cubic gallium antimonide (110) on top of hexagonal SrIn2P2(10-10); r2SCAN+rVV10 with HSE06 band edges; hole barrier from the film into the substrate: -0.273 eV; electron barrier from the substrate into the film: -0.661 eV
orthorhombic TaNi3(100) on a cubic gold(111) substrate; r2SCAN+rVV10; work of separation (WoS): 3.37 J/m2; minimum atom–atom distance between film and substrate: 2.51 Å; ΔΦ (film relative to the substrate): -0.238 eV
R-3m RbHoO2(10-14) on Pbcm TlF(001), fit 2; r2SCAN+rVV10 with HSE06 band edges (remark: 4f levels left out); hole barrier from the film into the substrate: 1.09 eV; electron barrier from the substrate into the film: 2.66 eV
cubic tantalum(110) on a tetragonal terbium oxytelluride (101) substrate; r2SCAN+rVV10; minimum atom–atom distance between film and substrate: 2.14 Å; potential step due to the interface dipole: 3.50 eV
orthorhombic Na2PtO2(011) on top of hexagonal molybdenum ditelluride (0001); r2SCAN+rVV10 with HSE06 band edges; hole barrier from the film into the substrate: 0.133 eV; electron barrier from the substrate into the film: 2.11 eV
Pt6Cu5Ge (space group Cmmm); DFT (r2SCAN); shear modulus: 64 GPa; Young's modulus of elasticity: 174 GPa
I4/mmm In(101) on P63/mmc PtSn(10-11), fit 3; r2SCAN+rVV10; work of separation (WoS): 2.24 J/m2; minimum atom–atom distance between film and substrate: 2.63 Å; ΔΦ (film relative to the substrate): -1.00 eV
cubic beryllium telluride (100) on a cubic strontium oxide (100) substrate; r2SCAN+rVV10; work of separation (WoS): 1.35 J/m2; minimum atom–atom distance between film and substrate: 1.51 Å; potential step due to the interface dipole: 3.58 eV
orthorhombic germanium monosulfide (001) on top of silica(001) [P41212]; r2SCAN+rVV10 with HSE06 band edges; hole barrier from the film into the substrate: 4.10 eV; electron barrier from the substrate into the film: -1.77 eV
Fm-3m Au(110) on P-1 Fe3Al2Si3(001); r2SCAN+rVV10 (remark: this method failed a lab check: work of separation); work of separation (WoS): 3.29 J/m2
Fm-3m SrF2(110) on Fd-3m ZnGa2O4(110); r2SCAN+rVV10; work of separation (WoS): 0.910 J/m2; minimum atom–atom distance between film and substrate: 1.99 Å; potential step due to the interface dipole: -1.65 eV
orthorhombic nickel monosilicide (001) deposited on cubic calcium oxide (100); r2SCAN+rVV10 with HSE06 band edges (remark: this method failed a lab check: a barrier's change between two metals on one substrate); φ_Bn: 0.773 eV; φ_Bp: 4.54 eV
tetragonal NbIr(110) deposited on cubic indium phosphide (110); r2SCAN+rVV10 with HSE06 band edges (remark: this method failed a lab check: a barrier's change between two metals on one substrate); φ_Bn: 0.298 eV; φ_Bp: 1.08 eV
cubic aluminum(100) deposited on orthorhombic barium magnesium fluoride (010); r2SCAN+rVV10 with HSE06 band edges (remark: this method failed a lab check: a barrier's change between two metals on one substrate); φ_Bn: 2.36 eV; φ_Bp: 7.11 eV
MgI2 on SnSe2; r2SCAN+rVV10 with HSE06 band edges; electron barrier from the bottom layer into the top layer: 2.54 eV
Fm-3m ZrO2(110) on P21/c Mg3P2O8(011); r2SCAN+rVV10; work of separation (WoS): 1.27 J/m2; minimum atom–atom distance between film and substrate: 1.95 Å; potential step due to the interface dipole: -1.59 eV